rock-salt ScS (Fm-3m), +0.8% uniaxial strain along [001] by DFT-LDA → density of states N(E) averaged over approximately EF ± 0.2 eV 0.516 states/eV per atom, avg. Fermi velocity vF 7.333 10⁵ m/s
AlAg (R-3m), on the lattice of AlCu by DFT (PBE) → density of states N(E) averaged over approximately EF ± 0.2 eV 0.301 states/eV per atom, avg. Fermi velocity vF 8.997 10⁵ m/s
B2 ScAg by WC → density of states N(E) averaged over approximately EF ± 0.2 eV 0.856 states/eV per atom, avg. Fermi velocity vF 4.306 10⁵ m/s
intermetallic NaAg₂ (Fd3̄m), under biaxial strain of +1.5% in the (001) plane, other dimensions fixed by DFT (PBE) → density of states N(E) averaged over approximately EF ± 0.2 eV 0.278 states/eV per atom, strain-induced change in total energy 3.098 meV atom⁻¹, direction-averaged in-plane stress σip (positive for tension) 1.486 GPa